Simulation summary

When Mn2Pd3O8 [C2/m] is calculated with r2SCAN+U shifted to the HSE06 gap, the n∞ is 2.83, the electronic dielectric constant is 8.00, the n at 589 nm is 3.52, the birefringence in the long-wavelength limit is 0.138, the double refraction for 589 nm light is 0.525 and the direct optical absorption onset E_onset at 1 μm⁻¹ is 2.16 eV.
We ran r2SCAN shifted to the HSE06 gap on TlZrTaO6 [P4_2nm] and found that its n∞ is 2.18, its electronic dielectric constant is 4.77, its n at 589 nm is 2.25, its birefringence in the long-wavelength limit is 0.074, its double refraction for 589 nm light is 0.072 and its Abbe coefficient is 23.
We ran r2SCAN shifted to the HSE06 gap on delafossite silver aluminate [R-3m] and found that its n∞ is 2.22, its electronic dielectric constant is 4.92, its n at 589 nm is 2.32, its birefringence in the long-wavelength limit is 0.084, its double refraction for 589 nm light is 0.119 and its Abbe coefficient is 16.
When CsMn4Cl9 [I41/a] is calculated with r2SCAN+U+rVV10 shifted to the HSE06 gap, the n∞ is 1.79, the electronic dielectric constant is 3.19, the n at 589 nm is 1.81, the birefringence in the long-wavelength limit is 0.001, the double refraction for 589 nm light is 0.001 and the Abbe coefficient is 41.
We ran r2SCAN+rVV10 shifted to the HSE06 gap on LaPrBr5 [P2_1/m] and found that its n∞ is 2.34, its electronic dielectric constant is 5.46, its n at 589 nm is 2.29, its birefringence in the long-wavelength limit is 0.368, its double refraction for 589 nm light is 0.371 and its direct optical absorption onset E_onset at 1 μm⁻¹ is 1.13 eV.
When K3Sm2AcSe6 [C2/m] is calculated with r2SCAN+rVV10 shifted to the HSE06 gap, the n∞ is 2.25, the electronic dielectric constant is 5.06, the n at 589 nm is 2.39, the birefringence in the long-wavelength limit is 0.121, the double refraction for 589 nm light is 0.162 and the Abbe coefficient is 11.
We ran r2SCAN shifted to the HSE06 gap on Ba2Zn2As2O [C2/m] and found that its n∞ is 2.87, its electronic dielectric constant is 8.24, its n at 589 nm is 3.34, its birefringence in the long-wavelength limit is 0.268, its double refraction for 589 nm light is 0.461 and its direct optical absorption onset E_onset at 1 μm⁻¹ is 1.94 eV.
We ran r2SCAN shifted to the HSE06 gap on Na2CuAsS4 [I-4] and found that its n∞ is 2.37, its electronic dielectric constant is 5.60, its n at 589 nm is 2.67, its birefringence in the long-wavelength limit is 0.096, its double refraction for 589 nm light is 0.102 and its direct optical absorption onset E_onset at 1 μm⁻¹ is 2.44 eV.
We ran r2SCAN shifted to the HSE06 gap with spin–orbit coupling on CsRb3Au4 [R-3m] and found that its n∞ is 2.55, its electronic dielectric constant is 6.51, its n at 589 nm is 3.25, its birefringence in the long-wavelength limit is 0.002, its double refraction for 589 nm light is 0.003 and its direct optical absorption onset E_onset at 1 μm⁻¹ is 1.47 eV.
When BaAlCl5 [C2/c] is calculated with r2SCAN+rVV10 shifted to the HSE06 gap, the n∞ is 1.58, the electronic dielectric constant is 2.49, the n at 589 nm is 1.60, the birefringence in the long-wavelength limit is 0.040, the double refraction for 589 nm light is 0.044 and the Abbe coefficient is 47.
When Sr2Sb2O2Se3 [C2/m] is calculated with r2SCAN shifted to the HSE06 gap, the n∞ is 3.20, the electronic dielectric constant is 10.2, the n at 589 nm is 4.66, the birefringence in the long-wavelength limit is 1.356, the double refraction for 589 nm light is 3.526 and the direct optical absorption onset E_onset at 1 μm⁻¹ is 1.28 eV.
We ran r2SCAN+U shifted to the HSE06 gap on RbMnP2O7 [P2_1/c] and found that its n∞ is 1.68, its electronic dielectric constant is 2.83, its n at 589 nm is 1.72, its birefringence in the long-wavelength limit is 0.138, its double refraction for 589 nm light is 0.176 and its Abbe coefficient is 22.
When Mg2TeS4 [Fdd2] is calculated with r2SCAN shifted to the HSE06 gap, the n∞ is 3.04, the electronic dielectric constant is 9.22, the n at 589 nm is 4.16, the birefringence in the long-wavelength limit is 0.403, the double refraction for 589 nm light is 1.293 and the direct optical absorption onset E_onset at 1 μm⁻¹ is 1.96 eV.
When C16H17IO3 [P-1] is calculated with r2SCAN+rVV10 shifted to the HSE06 gap, the n∞ is 1.73, the electronic dielectric constant is 3.00, the n at 589 nm is 1.77, the birefringence in the long-wavelength limit is 0.212, the double refraction for 589 nm light is 0.236 and the Abbe coefficient is 31.
We ran r2SCAN+rVV10 shifted to the HSE06 gap on K3CeSm3S8 [R-3m] and found that its n∞ is 2.16, its electronic dielectric constant is 4.65, its n at 589 nm is 2.29, its birefringence in the long-wavelength limit is 0.182, its double refraction for 589 nm light is 0.251 and its direct optical absorption onset E_onset at 1 μm⁻¹ is 2.85 eV.
We ran r2SCAN+rVV10 shifted to the HSE06 gap on LiPF [P-3m1] and found that its n∞ is 2.26, its electronic dielectric constant is 5.09, its n at 589 nm is 2.40, its birefringence in the long-wavelength limit is 0.524, its double refraction for 589 nm light is 0.666 and its Abbe coefficient is 10.
We ran r2SCAN+U+rVV10 shifted to the HSE06 gap on CuMn2O6 [P-31m] and found that its n∞ is 3.00, its electronic dielectric constant is 9.03, its n at 589 nm is 3.46, its birefringence in the long-wavelength limit is 0.782, its double refraction for 589 nm light is 1.433 and its direct optical absorption onset E_onset at 1 μm⁻¹ is 1.41 eV.
When Ba5As2PO [Cmc2_1] is calculated with r2SCAN+rVV10 shifted to the HSE06 gap, the n∞ is 3.06, the electronic dielectric constant is 9.36, the n at 589 nm is 3.05, the birefringence in the long-wavelength limit is 0.729, the double refraction for 589 nm light is 0.443 and the direct optical absorption onset E_onset at 1 μm⁻¹ is 0.85 eV.
When LiZr2(AsO4)3 [R-3c] is calculated with r2SCAN shifted to the HSE06 gap, the n∞ is 1.71, the electronic dielectric constant is 2.93, the n at 589 nm is 1.74, the birefringence in the long-wavelength limit is 0.000, the double refraction for 589 nm light is 0.000 and the Abbe coefficient is 45.
When Ag3P11 [Cm] is calculated with r2SCAN shifted to the HSE06 gap, the n∞ is 3.19, the electronic dielectric constant is 10.2, the n at 589 nm is 3.88, the birefringence in the long-wavelength limit is 0.047, the double refraction for 589 nm light is 0.054 and the direct optical absorption onset E_onset at 1 μm⁻¹ is 1.99 eV.
We ran r2SCAN+U+rVV10 shifted to the HSE06 gap on RbPb2VCl8 [P2/m] and found that its n∞ is 1.89, its electronic dielectric constant is 3.56, its n at 589 nm is 1.94, its birefringence in the long-wavelength limit is 0.041, its double refraction for 589 nm light is 0.043 and its Abbe coefficient is 20.
We ran r2SCAN+rVV10 shifted to the HSE06 gap on Tl4La3YS8 [R-3m] and found that its n∞ is 2.55, its electronic dielectric constant is 6.51, its n at 589 nm is 2.74, its birefringence in the long-wavelength limit is 0.024, its double refraction for 589 nm light is 0.032 and its direct optical absorption onset E_onset at 1 μm⁻¹ is 3.15 eV.
When C10H10Cl4MnN2 [C2/c] is calculated with r2SCAN+rVV10 shifted to the HSE06 gap, the n∞ is 1.87, the electronic dielectric constant is 3.49, the n at 589 nm is 1.96, the birefringence in the long-wavelength limit is 0.308, the double refraction for 589 nm light is 0.375 and the direct optical absorption onset E_onset at 1 μm⁻¹ is 1.97 eV.
When C14H10BrN3 [Cc] is calculated with r2SCAN+rVV10 shifted to the HSE06 gap, the n∞ is 1.99, the electronic dielectric constant is 3.98, the n at 589 nm is 2.27, the birefringence in the long-wavelength limit is 0.668, the double refraction for 589 nm light is 1.034 and the direct optical absorption onset E_onset at 1 μm⁻¹ is 2.56 eV.